[TPSSh] K2PbSe2O8 (space group R-3m), -0.8% biaxial strain in the (11-20) plane: calculated E_gap = 4.77 eV